Calculated properties

crystal	space group	functional	result
GaLa2Sn	Amm2	r2SCAN	d ln M/d ln V 0.07; bulk modulus B 57.1 GPa
AsCu5	P-62m	r2SCAN	interband part of Im ε(ω) at a photon energy of 3 eV 10; interband part of Im ε(ω) at a photon energy of 5 eV 7.3